First-principles data

Compound  Space group  Theory  E<sub>form</sub> [eV per atom]
AgTe<sub>2</sub>S<sub>4</sub>  C2/m, No. 12  r2SCAN+rVV10  0.09
Rb4HCl3  Cmmm  r2SCAN+rVV10  -1.77
Gd4OsCl4  C2/c  r2SCAN+rVV10  -1.74
SmNi₂Ge₂  I4/mmm  r²SCAN  -0.73
intermetallic NiPdCu<sub>4</sub>  P4/mmm, No. 123  r²SCAN  -0.01
BaLaInSe<sub>4</sub> (barium lanthanum indium selenide)  P2<sub>1</sub>/m, No. 11  r2SCAN+rVV10  -1.75
Hf3Mo2Pt  P-3m1  r²SCAN  -0.44
intermetallic Ba<sub>4</sub>CuAu  P2<sub>1</sub>/c, No. 14  r²SCAN  -0.25
intermetallic Sc<sub>4</sub>NiPt<sub>2</sub>Zn  R-3m, No. 166  r²SCAN  -0.90
Sc6Ir5Ag  Immm  r²SCAN  -0.98
C<sub>22</sub>H<sub>32</sub>Cl<sub>2</sub>Cu<sub>2</sub>N<sub>6</sub>O<sub>10</sub>  P-1, No. 2  r2SCAN+rVV10  -0.17
FrMnF<sub>4</sub> (francium manganese fluoride)  P4/n, No. 85  r2SCAN+U  -2.95
intermetallic SrPt<sub>2</sub>Zn<sub>9</sub>  I4<sub>1</sub>/amd, No. 141  r²SCAN  -0.43
intermetallic Pt<sub>4</sub>Cu  I4/m, No. 87  r²SCAN  -0.09
intermetallic Ti<sub>5</sub>WIr<sub>4</sub>  P4/mmm, No. 123  r²SCAN  -0.75
NaMnO<sub>2</sub> (sodium manganese dioxide)  Pmmn, No. 59  r2SCAN+U  -2.05